Simulation summary

We ran r2SCAN meta-GGA on H interstitial in the interfacial region of amorphous SiO2 on the (-201) surface of β-Ga2O3 (5.2 Å into the β-Ga2O3 from interface 1, bonded to 1 O at charge +1, bonded to 1 Ga at charge -1) (remark: one site in one model; one charge is only metastable; its depth differs with its charge; the same calculation in HSE06 missed its lab check) and found that its transition level above valence band of β-Ga2O3 (+1/-1) is 3.12 eV.